Computed values

PBEsol+DMFT predicts that cubic intermetallic MgZrCoIn in #216 has a largest lasting moment of a d shell in the paramagnet of 0.051 μB and a largest instantaneous moment of a d shell of 1.338 μB.
PBEsol+DMFT predicts that hexagonal titanium telluride (TiTe₂) in #186 (on the lattice of ZrTe2) has a largest lasting moment of a d shell in the paramagnet of 0.121 μB, a largest instantaneous moment of a d shell of 1.502 μB and a mass enhancement of the quasiparticles of 1.172.
PBEsol+DMFT gives MnReB8 in P2/m a largest lasting moment of a d shell in the paramagnet of 0.460 μB, a largest instantaneous moment of a d shell of 1.818 μB and a mass enhancement of the quasiparticles of 1.446.
PBEsol+DMFT gives FeCo6Ge in P-6m2 a largest lasting moment of a d shell in the paramagnet of 1.512 μB, a largest instantaneous moment of a d shell of 2.279 μB and a mass enhancement of the quasiparticles of 2.050.